Computed values

According to rev-vdW-DF2 on r²SCAN+rVV10 geometries, one Ne atom in La₂Si₂O₇ in the amorphous state (remark: not checked against measurements; a learned potential made the glass; in some cells the energy may include a settling of the glass, or the top is approximate, as no saddle converged, or the gas only turns or shifts at the saddle, or counted from a lower form of the glass, or a structure isn't fully relaxed) has a median of ETS − E_min for diffusion over 5 cells (TS: highest point of the easiest path through the glass, min: lowest-energy site) of 1.50 eV.